Calculated properties

HSE06 hybrid DFT run on CuAgCr2Ti2S8 (space group Imm2, #44), under uniaxial strain of +3% in the [100] direction finished: largest spin moment on one atom = 3.033 μB
HSE06 hybrid DFT run on MnZnS2 (space group Cm), +0.5% biaxial strain in the (001) plane finished: largest spin moment on one atom = 4.212 μB
DFT-LDA run on MnSe (space group Pmc21), -2% uniaxial strain along [100] finished: largest spin moment on one atom = 3.719 μB, energy relative to the unstrained cell = 1.145 meV/atom, uniaxial stress, positive in tension = -0.807 GPa
RPBE run on Ni2HfMnO6 (space group R3, #146) (remark: not the ground state) finished: largest spin moment on one atom = 2.870 μB